Simulation summary

Al2O5Si(31-4) (#15)
functional: DFT-r2SCAN
surface energy: 1.56 J/m2

TiNiGe (titanium nickel germanide) (#160), (0001)-oriented surface, another cut, no spin
functional: DFT-r2SCAN
surface energy: 2.02 J/m2

HgZn4Se5 (mercury zinc selenide) (#4), (100)-oriented surface
functional: r2SCAN+rVV10
surface energy: 0.43 J/m2

Be8C3MgN2(0001) (#164)
functional: DFT-r2SCAN
surface energy: 1.47 J/m2

V4SiS8 (F-43m), (210) surface
functional: DFT-r2SCAN
surface energy: 0.52 J/m2

AsSbZn2(100) (#19)
functional: r2SCAN+rVV10
surface energy: 0.63 J/m2

Rb3SbTe4(230) (#62)
functional: r2SCAN+rVV10
surface energy: 0.29 J/m2

intermetallic VPdAu(013) (#44)
functional: DFT (LDA)
surface energy: 2.29 J/m2

Co3Si5 (cobalt silicide) (#118), (112)-oriented surface
functional: DFT-r2SCAN
remark: perhaps lowered by a distortion
surface energy: 0.75 J/m2

CuAu-type BiNa(110)
functional: r2SCAN+rVV10
surface energy: 0.40 J/m2

Sr2CdAs2 (strontium cadmium arsenide) (#36), (001)-oriented surface
functional: r2SCAN+rVV10
remark: may be polar
surface energy: 0.88 J/m2

Tb6Al3Sb (terbium aluminum antimonide) (#26), (101)-oriented surface
functional: DFT-r2SCAN
surface energy: 1.13 J/m2